At the hybrid DFT (HSE06) level, rhombohedral In<sub>2</sub>O<sub>6</sub>PbSn (R-3, #148) (under 1.5 GPa pressure) shows a calculated band-gap energy of 3.09 eV. At the hybrid DFT (HSE06) level, Cd3GeS3Te (Amm2) (-4.5% biaxial strain in the (001) plane) shows a calculated band-gap energy of 1.48 eV. At the rev-vdW-DF2 level, HfSn4S4Se6 (P3m1) (+2% biaxial strain in the (0001) plane, other dimensions held) shows a calculated band-gap energy of 0.56 eV. At the r2SCANh level, trigonal As<sub>2</sub>CuGaSe<sub>6</sub> (P-31c, #163) shows a calculated band-gap energy of 0.61 eV. According to HISS, CaMg3La2Ni4 (C222) (on the lattice of CaMg3La2Pt4) has a calculated band-gap energy of 0.00 eV. According to PBEsol+DMFT, LuVPO (Pmma) has a calculated band-gap energy of 0.51 eV. At the TM level, D022 NbNi<sub>3</sub> (-1.5% (001) biaxial strain) shows a calculated band-gap energy of 0.00 eV. According to LC-ωPBE, monoclinic AsCuK<sub>4</sub>LiSb (Cm, #8) has a calculated band-gap energy of 5.71 eV. According to hybrid DFT (HSE06), rock-salt yttrium mononitride (Fm-3m, #225) (+1.6% (110) biaxial strain) has a calculated band-gap energy of 1.05 eV. Experimentally, unstrained YN (Fm-3m) has a band gap of 1.5 eV. According to DFT (PBEsol), orthorhombic BaPdS<sub>2</sub> (Cmcm, #63) has a calculated band-gap energy of 0.17 eV. At the GAM level, GaAlPBi (Pmn21) shows a calculated band-gap energy of 0.00 eV. According to DFT (PBEsol), orthorhombic TeTi<sub>2</sub> (Cmcm, #63) has a calculated band-gap energy of 0.00 eV. According to DFT (LDA), orthorhombic Co<sub>2</sub>V (Immm, #71) has a calculated band-gap energy of 0.00 eV. According to HSE06+D3(BJ), As6S2Te7 (C2/m) (on the lattice of Sb6S2Te7) has a calculated band-gap energy of 0.44 eV. According to mBJ, tetragonal O<sub>8</sub>Si<sub>2</sub>SnZr (I-4, #82) has a calculated band-gap energy of 4.38 eV. According to DFT (PBEsol), BeCdGe2As4 (I-42m) (on the lattice of BeZnGe2As4) has a calculated band-gap energy of 0.00 eV. According to hybrid DFT (HSE06), MnAu2Ga (Fm-3m) has a calculated band-gap energy of 0.00 eV. At the hybrid DFT (HSE06) level, triclinic GaLi<sub>2</sub>ScSe<sub>2</sub>Te<sub>2</sub> (P1, #1) shows a calculated band-gap energy of 1.84 eV. According to HSE06+D3(BJ), monoclinic AsP<sub>3</sub>S<sub>6</sub> (P2<sub>1</sub>/m, #11) (using the Sb<sub>3</sub>AsS<sub>6</sub> cell parameters) has a calculated band-gap energy of 0.49 eV. At the GW (G0W0 from r2SCAN) level, orthorhombic Br<sub>2</sub>Cr<sub>2</sub>OS (Pmmn, #59) (under 0.5 GPa pressure) shows a calculated band-gap energy of 2.19 eV. According to WC, cubic AgInLi<sub>2</sub> (F-43m, #216) has a calculated band-gap energy of 0.00 eV. According to rev-vdW-DF2, triclinic C<sub>13</sub>H<sub>16</sub>Ru (P-1, #2) (under 2 GPa pressure) has a calculated band-gap energy of 3.12 eV. According to hybrid DFT (HSE06), MnNiSeS3 (Cm) has a calculated band-gap energy of 0.00 eV. At the DFT (LDA) level, rhombohedral CdO (cadmium(II) oxide) (R3m, #160) shows a calculated band-gap energy of 0.00 eV. When CdO (Fm-3m) is measured, the optical gap is 2.3 eV (undoped).